Al₃O₃N glass, one triplet O2 molecule
functional: PBE0-D3(BJ) on r2SCAN+rVV10 geometries
remark: not checked against measurements; a learned potential made the glass; the search can miss sites where the gas takes an electron or reacts; in some cells the gas is partly an ion, which semilocal DFT favours, or another electronic state may be lower, or some of the gas's spin passes to the glass
binding energy at the deepest site in the host (free gas as zero, negative if bound, median across 5 cells): 1.48 eV

the gas-phase protolysis RuF5 + CH3OH → Ru(CH3O)F4 + HF
functional: PBE0-D3(BJ)//ωB97X-D3(BJ)
remark: the same calculation in ωB97M-V missed its lab check on activation energies; the saddle lies below the separated products
enthalpic barrier on the quartet potential energy surface at 298 K with respect to infinitely separated reactants: -89.8 kJ mol⁻¹

HCOO* on hfac-precovered Rh(111) (1.3 hfac/nm²), 1.57 nm² cell, hfac: hexafluoroacetylacetonate
functional: RPBE//rev-vdW-DF2
remark: the same calculation in rev-vdW-DF2 missed its lab check on clean surfaces
formation energy relative to H₂O(g), CH₄(g) and H₂(g): 2.06 eV

bare C54-TiSi2(001), surface Ti atom (bonded to H and 7 Si, and to Si of the adsorbate; 0.1 Å above the adsorbate-free surface's top heavy atom) beside intact adsorbed SiH3Cl, coverage 0.64 per nm²
functional: RPBE ΔSCF on r2SCAN+rVV10 geometries
remark: its lab check passed, but had no case like this; the thin slab distorts; the surface is metastable, as it has a lower form; at best metastable, as a reacted form is lower
Ti 2p3/2 BE shift from the substrate signal: 0.49 eV

hexagonal La₂O₃, Ge on the La site complexed with Zr on the La site, charge state -2
functional: r2SCAN meta-GGA
remark: such values missed their lab check
initial-state O 1s core-level binding-energy shift relative to the perfect crystal (single atom 1.8 Å from the defect center, lower value of the 2 inequivalent sites at that distance): -0.15 eV
initial-state chemical shift of the oxygen 1s binding energy, referenced to the perfect lattice, for the atom with the higher value of 2 distinct kinds lying 1.8 Å from the centre of the defect: 0.02 eV
initial-state O 1s BE shift vs. pristine bulk (one atom, 3.1 Å from defect center): 0.14 eV
initial-state O 1s BE shift vs. pristine bulk (one atom, 3.2 Å from defect center): 0.10 eV
initial-state O 1s core-level binding-energy shift relative to the perfect crystal (single atom 3.3 Å from the defect center, lower value of the 2 inequivalent sites at that distance): -0.43 eV
initial-state chemical shift of the oxygen 1s binding energy, referenced to the perfect lattice, for the atom with the higher value of 2 distinct kinds lying 3.3 Å from the centre of the defect: 0.08 eV

amorphous Ga-Zn oxide (Ga:Zn = 1:5), Ga atom (bonded to 4 O; 3.85 Å from the defect) at interstitial H (charge -1; as H on metal; nearest metals Zn at 1.6 Å, Ga at 1.7 Å, Ga at 3.1 Å, Zn at 3.2 Å and Zn at 3.4 Å)
functional: LAK on r2SCAN geometries
remark: such values missed their lab check; a learned potential made the glass; usually not the lowest form at this charge
⁷¹Ga quadrupolar coupling constant C_Q: -12.7 MHz

corundum (Al₂O₃), Hf on the Al site complexed with Mg on the Al site, ground-state structure at each charge state q
functional: HSE06 hybrid DFT
remark: the supercell may bias an open shell's anisotropy; not checked against measurements
ΔEf (q = +1, EF = E_VBM) at a hydrostatic volume change ΔV/V0 = -1.5%: 372 meV
ΔEf (q = +1, EF = E_VBM) at a hydrostatic volume change ΔV/V0 = +1.5%: -364 meV
strain-induced shift in formation energy under -2% in-plane biaxial strain on (001), q = +1, EF = E_VBM: 912 meV
strain-induced shift in formation energy under +2% in-plane biaxial strain on (001), q = +1, EF = E_VBM: -688 meV
strain-induced shift in formation energy for the lowest-energy defect orientation, uniaxial stress along [100], -1% strain, q = +1, EF = E_VBM: 148 meV
strain-induced shift in formation energy for the lowest-energy defect orientation, uniaxial stress along [100], +1% strain, q = +1, EF = E_VBM: -139 meV

fluorinated monoclinic HfO2(-111), with 18.3 F per nm², reaction Hf* + 4 F* + 4 HCl(g) → Hf vacancy + HfCl4(g) + 4 HF(g) at a top Hf atom (originally bonded to 6 F; already out on the surface, 6.3 Å from its lattice site), in a rebuilt form of the surface, 1.31 nm² cell
functional: RPBE//r2SCAN+rVV10
remark: r2SCAN+rVV10 missed its lab check on which materials etch; the surface has many rebuilt forms, and lower ones may exist; the surface is metastable, as it has a lower form
overall reaction energy per atom removed: 1.80 eV

rutile TiO2 (space group P42/mnm), Pd on Ti's site, charge +1, spin 1/2, about C1 symmetry, nucleus: Ti with 6 O at 1.89 to 2.04 Å, 4.57 Å from the atom with the most spin
functional: r2SCAN on HSE06 geometries
remark: a lower, rearranged state exists
∫(ρ↑ − ρ↓) dV over the atom's Voronoi cell: -0.001 electrons

elementary step AlH(CH₃)₂* → Al(CH₃)₂* + H* over Al/Co-terminated CoAl(110) with 14.3 Al adatoms per nm², slab area 0.91 × 10⁻¹⁴ cm² per cell
functional: RPBE//rev-vdW-DF2
remark: it may split as it lands
energy barrier for the surface reaction from the adsorbed initial state: 0.17 eV

clean (010)-oriented NiSi surface (Pnma convention, b shorter than a and c), N atom (in C8H24N4Ta; bonded to 2 C and Ta, and to Ni of the surface) of reacted Ta(NMe2)5 (split into C8H24N4Ta (on Ni and Si) and C2H6N (on Ni and Si)), at a coverage of 0.44/nm²
functional: PBEsol ΔSCF on r2SCAN+rVV10 geometries
remark: its lab check passed, but had no case like this; the thin slab distorts; the surface is metastable, as it has a lower form; other products may be lower
N 1s core-level binding energy (CLBE, Fermi-level reference, aligned to one measured peak): 399.40 eV

α-cristobalite SiO₂(101) bearing 4.9 Si-H bonds per nm², Al atom (bonded to 3 Cl, and to O of the surface) of intact adsorbed AlCl3, at a coverage of 0.61/nm²
functional: HSE06 ΔSCF on r2SCAN+rVV10 geometries
remark: its lab check passed, but had no case like this; its calibration, in a metal, may not carry over
Al 2p3/2 core-level binding energy (CLBE, from the surface's pre-adsorption vacuum level, aligned to one measured peak): 80.62 eV

amorphous Si₂N₂O surface with 1.7 NH₂/nm², 3.4 OH/nm² and 3.4 NH/nm², etch step (*NH)(*O)SiF2 + HF(g) → (*NH)SiF3 + *OH (HF breaking the Si-O back bond, with a neighbouring group of the surface as the proton's relay; once the site has reacted with 1 HF), at the Si that loses its 1.62 Å bond, starting from F at 1.58 and 1.60 Å, O at 1.62 Å and N at 1.68 Å, 1.18 nm² surface cell
functional: HSE06-D3(BJ)//r2SCAN+rVV10
remark: not checked against measurements; its edge-sharing tetrahedra may be unusually reactive; one patch of a glass that a learned potential made; one site of one small amorphous model; the surface is metastable, as it has a lower form
energy of reaction (infinitely separated reactants to product): -0.02 eV

H:Si₀.₅Ge₀.₅(100)-(2×1) with both atoms of every dimer singly H-terminated, F atom (in F3S; bonded to S; F-S 1.59 Å) of reacted SF4 (split into F3S (on Ge) and F (on Si)), at a coverage of 0.82/nm²
functional: r2SCAN ΔSCF on r2SCAN+rVV10 geometries
remark: not checked against measurements; one random arrangement of the alloy; other products may be lower
ΔEIS(F 1s) relative to F bonded to S in gaseous SF₄, averaged over 4 such F atoms: -0.61 eV

amorphous indium gallium zinc oxide with an atomic ratio of In:Ga:Zn = 3:2:1, Zn atom (bonded to 4 O; to 5 O without the defect; 2.44 Å from the defect) at an O vacancy (charge +2; the missing O was bonded to 1 In, 2 Ga and 1 Zn; nearest metals In at 2.3 Å, Zn at 2.4 Å, Ga at 2.6 Å, Ga at 2.7 Å and Ga at 3.1 Å)
functional: HSE06 on r2SCAN geometries
remark: such values missed their lab check; a learned potential made the glass
⁶⁷Zn quadrupolar coupling constant C_Q: -24.0 MHz

amorphous indium gallium zinc oxide with an atomic ratio of In:Ga:Zn = 4:1:1, O atom (neighbours Zn at 1.97 Å (which has 4 O), In at 2.10 Å (5 O), In at 2.10 Å (5 O), In at 2.38 Å (4 O); 2.32 Å from the defect) at an O vacancy holding two H (charge 0; as two H on metals; the missing O was bonded to 3 In; nearest metals In at 2.1 Å, In at 2.2 Å, In at 2.2 Å, In at 3.0 Å and In at 3.4 Å)
functional: r2SCAN ΔSCF
remark: not checked against measurements; a learned potential made the glass
XPS chemical shift ΔEb of the O 1s level relative to its mean in the defect-free film: 0.29 eV

hydroxylated monoclinic HfO₂(001) slab carrying 7.6 bridging OH groups per square nanometer, band of the O-H stretch of weakly hydrogen-bonded OH bonded to two Hf (one mode per cell) at the reacting site before the step O-H* + O-HfCl3* → (O)2HfCl2* + HCl (earlier: HfCl4 binds at O-H and loses Cl as HCl; one surface proton had also moved), computational cell 1.1 nm² in area
functional: r2SCAN+rVV10
mean bond length ⟨r⟩ of the stretching bonds: 0.965 angstrom
bond-projected interatomic force constant in Cartesian coordinates: 47.6 eV/Å²
hydrogen-to-chlorine distance in the hydrogen bond: 2.62 angstrom

amorphous In-Zn oxide (In:Zn = 1:3), O atom (neighbours Zn at 1.99 Å (which has 4 O), Zn at 2.00 Å (4 O), Zn at 2.06 Å (4 O), In at 2.20 Å (4 O); 2.74 Å from the defect) at an O vacancy (charge +2; the missing O was bonded to 1 In and 3 Zn; nearest metals Zn at 2.3 Å, Zn at 2.3 Å, Zn at 2.5 Å, In at 2.5 Å and Zn at 3.1 Å)
functional: LAK on r2SCAN geometries
remark: such values missed their lab check; a learned potential made the glass; includes a lasting rearrangement of the glass
C_Q (e²qQ/h) of ¹⁷O: 3.86 MHz
EFG asymmetry parameter η: 0.47

Si(111) with one H bonded to every outermost Si atom, etch step (*Si)SiI3 + I(g) → *Si• + SiI4(g) (I• breaking the last Si-Si back bond; once the site has reacted with 2 HI), periodic surface cell, 1.15 nm² in area
functional: r2SCAN+rVV10
remark: its electronic state is in doubt; other bonds change too
r(Si-I) at the TS, bond formed: 3.01 angstrom
Si-Si distance at the transition state, a bond that the reaction breaks: 2.80 angstrom
lower bound on the imaginary frequency of the first-order saddle point: 297 cm-1

dissociation of cyclic CH(SiI)CHCHCHCH* into (Cp)* + SiI* on Si-terminated Mo₅Si₃(110)
functional: harmonic transition-state theory on RPBE//rev-vdW-DF2
remark: the barrier may be far too high, as the path may not begin at the reactant's lowest pose
log10 kb (s⁻¹ per site, unit coverages) at 300 °C: 9.1

an 8-layer stack of BN in Ab Bc Ca Ab Bc Ca Ab Bc stacking, sites lettered from the bottom, anions in capitals
functional: optB86b-vdW
remark: not checked against measurements; this method probably binds layers somewhat too strongly
binding energy per interface between layers: 25.78 meV/Å²

Ru2Al3 (space group I4/mmm), free-standing 0.87 nm thick (110) film, 4 atomic layers, 300 K, current along [1-10]
functional: PBEsol + non-self-consistent spin-orbit coupling on rescaled r2SCAN geometries
remark: not checked against measurements
ballistic conductance per unit width: 5.57 G₀/nm
conductance per unit cross-section in the ballistic limit: 0.497 ×10¹⁵ S/m²
ballistic conductance per unit area relative to bulk: 0.973
σ/σ_bulk in the constant relaxation time approximation with τ = τ_bulk: 0.642

clean Ni(111) single-crystal surface, ordered monolayer of the phosphonic acid C6H7O3P (R-PO(OH)2 → RPO3* + H2, R = phenyl), 1-molecule cell, 3.21 molecules/nm²
functional: optB88-vdW on rev-vdW-DF2 geometries
remark: this kind of calculation missed its lab check; such changes were mostly too negative; noisy by about 0.05 eV
work function shift ΔΦ on coating: -1.22 eV

amorphous indium gallium zinc oxide with an atomic ratio of In:Ga:Zn = 1:1:4, Zn atom (bonded to 4 O; 3.60 Å from the defect) at interstitial H (charge +1; as a hydroxyl; nearest metals Zn at 2.4 Å, Zn at 2.4 Å, Zn at 2.5 Å, Zn at 2.7 Å and In at 2.7 Å)
functional: r2SCAN meta-GGA
remark: not checked against measurements; a learned potential made the glass; without the cell's charged background, about 0.2 eV higher per unit of positive charge; with the core hole its sign may differ
Zn 1s BE shift (initial state only) vs. mean Zn BE of the defect-free film: -0.08 eV
initial-state Zn 1s core-level binding energy shift relative to the same atom in the defect-free structure: -0.01 eV